Simulation summary

According to r²SCAN, an InGa2N3(110) slab [Cmc21, #36] (terminated by InGaN over N, from the bulk band edges) has an ionization energy of 5.58 eV.
At the r²SCAN+U level, a Sr2CrMoO6(20-1) slab [C2/m, #12] (terminated by half a layer of Cr over 2 O, from the bulk band edges) shows an ionization energy of 3.15 eV.
According to HSE, the (100) surface of MgInBr3 [Pnma] (ending in In over Br, Br, Mg, In, Br, Br and Mg, from the bulk band edges) has an ionization energy of 4.92 eV.
At the HSE level, the (100) surface of LiSCN [Pnma] (ending in S over C, from the bulk band edges) shows an ionization energy of 6.49 eV.
At the r²SCAN level, a Cu3POSe3(010) slab [Cm, #8] (terminated by CuPOSe over Cu, from the bulk band edges) shows an ionization energy of 5.21 eV.
According to r²SCAN, the (100) surface of Ba2ZnMoO6 [Fm-3m] (ending in ZnMoO4 over O, from the bulk band edges) has an ionization energy of 7.01 eV.
According to HSE, a Na5MnO4(110) slab [Pmn21, #31] (terminated by Na over Na and O, from the bulk band edges) has an ionization energy of 2.36 eV.
According to HSE, a ZnBeSi2N4(110) slab [I-4, #82] (terminated by N over BeSi, from the bulk band edges) has an ionization energy of 7.73 eV.
At the r²SCAN+U level, the (010) surface of Cu3Cr4(PO4)6 [P-1] (ending in O over CrO2, from the bulk band edges) shows an ionization energy of 6.88 eV.
According to HSE, the (110) surface of Al8SbAs7 [F-43m] (ending in Al4SbAs3 over Al4As4, from the bulk band edges) has an ionization energy of 5.60 eV.
At the HSE level, a Ge3Si13(12-1) slab [P1, #1] (terminated by GeSi7 over Ge2Si6, from the bulk band edges) shows an ionization energy of 5.24 eV.
At the HSE level, a BaCaGeS4(010) slab [P21/m, #11] (terminated by half a layer of S over BaCaGeS2 and 2 S, from the bulk band edges) shows an ionization energy of 6.46 eV.
According to r²SCAN, an Ag3Ga2AlSe6(105) slab [I-4, #82] (terminated by Ag over Se, Ag, GaSe, Se, GaSe, Ag, Se, Ag and AlSe, from the bulk band edges) has an ionization energy of 5.68 eV.
At the HSE level, a Cu2TeS3(110) slab [Cc, #9] (terminated by S over Te and CuS, from the bulk band edges) shows an ionization energy of 5.67 eV.
According to r²SCAN, a Hf3ZrO8(11-2) slab [P-1, #2] (terminated by 2 O over 2 O and 2 O, from the bulk band edges) has an ionization energy of 7.18 eV.
According to HSE, the (101) surface of SrZnSbF [P4/nmm] (ending in Sb over ZnF, from the bulk band edges) has an ionization energy of 4.39 eV.